Computed values

compound, space group, case, method, "theoretical direct gap E_g,dir [eV]", measured
monoclinic Hf4TiS10, C2/m, -, PBE+D3(BJ), 0.489, -
tin dioxide, -, "(100) film, ~7 Å thick, outermost O replaced by S", r2SCAN+rVV10, 0.620, -
Rh2O3, R-3c, "(0001) surface, 9.4 Å film", WC, 0.410, "bulk Rh2O3 (III, Pbca): band gap = 1.2 eV"
3C-SiC, F-43m, "(110) surface, 6.2 Å film, hydrogen-capped", GLLB-SC, 4.138, "bulk SiC (cubic, F-43m): smallest direct gap = 6.0 eV (300 K)"
indium phosphide, -, "(110) film, around 13 Å in thickness", HSE06@PBE, 1.579, -
tetragonal GeSiO4, I4_1md, "(110) slab, 8.6 Å thick film", LDA, 2.948, -
tetragonal SrCa2F6, I4/mmm, "(100) slab, 3.9 Å thick film", HSE06@PBE, 7.940, -
SnPtS2Se2, C2/m, "sheet, 2 layers", GGA-PBE, 0.986, -